- Sc4GaC2Bi (space group P-6m2): PBEsol DOS near E_F (about ±0.2 eV) 0.383 states/eV per atom, polycrystalline shear modulus in the Voigt-Reuss-Hill approximation 60.01 GPa, Hill-averaged Young's modulus 148.9 GPa, c11 198.3 GPa, c12 65.66 GPa, c13 41.49 GPa
- Ni8Co2Rh (space group C2/m), under biaxial strain of -2.4% in the (010) plane: PBEsol distance from nickel to the furthest atom in its first coordination sphere 2.524 Å, (010) out-of-plane strain 2.793 %
- Pt6Ti2B (space group Fm-3m), keeping the Ti2Co6B lattice: PBEsol+DMFT computed energy band gap 0.0 eV
- Ir2Ti (space group Pnma): r²SCAN formation enthalpy -0.8 eV/atom
- ordered PbSe0.5Te0.5, sheet: GW (G0W0 from r²SCAN) absorptance of the freestanding film at 589 nm 7.133 %, absorptance of the freestanding film at 193 nm 5.763 %
- CdCu2SiSe2Te2 (space group C2): SevenNet-0 (machine-learned potential) wavenumber of the lowest-lying optical phonon at the Brillouin zone centre (negative if imaginary) 35.30 1/cm
- Al16RhCuRu6 (space group C2/m), ε_biax = +3% in the (001) plane, all other strains zero: r²SCAN DOS near E_F (about ±0.4 eV) 0.249 states/eV per atom, strain energy 27.98 meV per atom, mean in-plane stress σ_∥ (positive = tensile) 10.11 GPa
- Sc2CdSiO6 (space group R3), keeping the CdIn2SiO6 lattice: PBEsol (remark: doubtful) hole conductivity effective mass (directional harmonic mean) 3.590 m₀
- Pd3CuSr2P4 (space group P-4m2): PBEsol+DMFT computed energy band gap 0.0 eV
- V2ZrN (space group Cmmm), pressure: 15 GPa: r²SCAN distance from zirconium to the furthest atom in its first coordination sphere 2.242 Å, relative volume change -6.814 %
- Pd5Pt2Fe2Mn (space group P4mm): optB88-vdW magnetization M 1.2 μB/atom
- Pb2V3HfC2 (space group P3m1): r²SCAN formation enthalpy -0.4 eV/atom
- Ga3PdCa3Ge2 (space group P-62m), under biaxial strain of +2% in the (0001) plane: r²SCAN mean atomic volume 21 Å³ per atom
- NiCr3 (space group Pm-3n), under biaxial strain of -0.5% in the (001) plane: PET-OMat-S (machine-learned potential) mean atomic volume 11 Å³ per atom
- TaHfO4 (space group P-421m): r²SCAN theoretical density 9.661 g/cm³, nearest-neighbor distance averaged over all atoms 2.036 Å, unit-cell parameter a 4.845 Å, unit cell dimension c 6.202 Å, avg. NN distance at the Ta site (6 neighbors) 2.037 Å
- Ga2In4Se5S (space group P3m1), -1.2% uniaxial strain parallel to [1-100]: rev-vdW-DF2 hole conductivity effective mass (directional harmonic mean) 0.116 m₀, strain energy 0.802 meV per atom, axial stress under uniaxial loading (tensile positive) -0.736 GPa